formula  system  method  remark  C 1s BE shift (reference: mean peak position inside defect-free 4H-SiC) [eV]
SiO2 on the polar faces of 4H-SiC (model 3)  C atom (bonded to 3 Si at 1.80 Å; 0.0 Å from the defect's centre; 0.7 Å into the 4H-SiC from the interface at the C face (000-1) of 4H-SiC) at a C dangling bond (backed by three Si) (charge -1; 0.7 Å into the 4H-SiC from the interface at the C face (000-1) of 4H-SiC) in a stack  r2SCAN ΔSCF on HSE06 geometries  atoms' shifts narrowly missed their lab check; one small model of the interface  -2.00